Computed values

crystal, symmetry, case, theory, remark, result
KHgScS3, P21/m, "gap: HSE06, wavelength: 589, thickness: 500", "r²SCAN+rVV10 with independent particles and HSE06's gap, at 589 nm", -, refractive index at 589 nm (for photon energies below the direct gap) 2.47; birefringence Δn at 589 nm for a photon energy below the direct gap 0.565
Ni2CaNaO4, P2/m, -, r²SCAN, the magnetic order is undecided, maximum local magnetic moment 1.51 Bohr magnetons; magnetisation μ_0M 0.42 T; magnitude of the spin polarization at the Fermi level 100 %; energetic preference for ferromagnetism over the lowest-lying alternative ordering 4 meV per magnetic atom
Pb2O5S, C2/m, -, r²SCAN+rVV10, -, ω_max(Γ) without LO-TO splitting 1092 cm⁻¹; dominant Raman peak position (120–400 cm⁻¹ window) 154 cm⁻¹; differential Raman cross-section per unit volume of the most intense peak between 120 and 400 cm⁻¹ 214.6 10⁻⁹ per cm and steradian; Raman efficiency summed over all non-longitudinal modes between 120 and 400 cm⁻¹ 325.5 10⁻⁹ per cm and steradian; area of the dominant Raman band in the 120–400 cm⁻¹ window normalised to the whole-spectrum area 29 %
PtPdMg, Imm2, -, r²SCAN, -, average volume per atom 15.5 Å³/atom